formula & space group & method & remark & energy relative to the 1T phase [meV/atom] \\
\hline
2H-VS2 & P63/mmc & DFT (LDA) & doubtful & 0.41 \\